aqueous-phase scission of the germanium–silicon bond in GeH(SiH3)(OH)-SiH3 (a molecular model for SiGe) by the NH2O⁻ ion, 1 M etchant, +3 explicit H2O, direct reaction, no adduct formed by ωB97M-V/SMD//B3LYP-D4 (remark: this method missed its lab check; no saddle was found, so a constrained structure stands in for it) -> Gibbs free energy of the first transition state (Ge-O bond formation and Ge-Si bond cleavage) relative to the separated reactants at 25 °C 81.6 kJ/mol
hydroxylated β-Ga2O3(010) with 5.8 terminal and 5.8 bridging OH/nm², reaction O-GaEt2* + O3 → O-GaEt(CH2CH2-OOOH)* (oxidant's insertion; following O-H* + GaEt3 → O-GaEt2* + C2H6; the grafted Ga is bonded to one O and one OH of the surface), 1.37 nm² surface cell by r2SCAN+rVV10 -> Bader net atomic charge on the reacting C atom, transition state -0.11 e, Bader net atomic charge on the reacting H atom, transition state 0.33 e
reaction Ni(CH2CHCH2)2(a) + H(a) → Ni(CH2CHCH2)(a) + CH3CHCH2(a) on Ni/Si-terminated (010) NiSi (axis setting b < a < c) by harmonic transition-state theory on optB88-vdW//rev-vdW-DF2 (remark: the same calculation in rev-vdW-DF2 missed its lab check on barriers; a much lower path may exist; only an estimate, as no saddle converged) -> log10 of the forward reaction rate per site in s⁻¹ at unit coverages and 200 °C -7.5, log10 of the forward reaction rate per site in s⁻¹ at unit coverages and 300 °C -3.7, log10 of the forward reaction rate per site in s⁻¹ at unit coverages and 400 °C -1.0, lg(k_rev/s⁻¹) at 300 °C, site-normalised, unit coverages -14.6
m-HfO2, complex formed by Zr on the Hf site and N at an interstitial site, charge -1, on the O site with 3 Hf at 2.04 to 2.14 Å, atom: Zr with 7 O at 2.05 to 2.34 Å and 1 N at 2.22 Å, part of the defect by r2SCAN ΔSCF (remark: such values missed their lab check, which had only other elements) -> Zr 3d core-level shift with respect to Zr_Hf in the 0 charge state -0.57 eV, initial-state component of the Zr 3d XPS chemical shift, referenced to zirconium substituting for hafnium in the 0 charge state -0.39 eV, final-state relaxation contribution to the Zr 3d BE shift (reference: Zr on the Hf sublattice at charge 0) -0.18 eV